Calculated properties

Calculations on a Zn atom (bonded to 5 O; 2.88 Å from the defect) at an O vacancy (charge +2; the missing O was bonded to 4 Zn; nearest metals Zn at 2.5 Å, Zn at 2.6 Å, Zn at 2.6 Å, Zn at 2.9 Å and Zn at 3.0 Å) in amorphous multicomponent oxide with In, Ga and Zn cations in a mole ratio of 5:1:6 with HSE06 on r2SCAN geometries (remark: such values missed their lab check; a learned potential made the glass) yield a ⁶⁷Zn C_Q of 24.1 MHz. Calculations on an O atom (bonded to 3 Ga; 3.62 Å from the defect) at interstitial H (charge +1; as a hydroxyl; nearest metals Ga at 2.3 Å, Zn at 2.4 Å, Zn at 2.8 Å, Ga at 3.0 Å and Ga at 3.3 Å) in amorphous Ga-Zn oxide (Ga:Zn = 5:1) with r2SCAN (remark: such values missed their lab check; a learned potential made the glass) yield a ¹⁷O quadrupole coupling constant (C_Q) of 6.59 MHz and an electric field gradient asymmetry parameter of 0.33.